Simulation summary

We ran DFT (PBEsol) on MnCr2WO8 (Cmmm) (remark: not the ground state) and found that its total magnetic moment per atom is 0.7 μ_B/atom.
We ran DFT (PBEsol) on Co2CdSi (Cmmm) (remark: doubtful: it relaxed to a cell whose proportions differ from the given one's by over 8%) and found that its volume is 12 Å³/atom.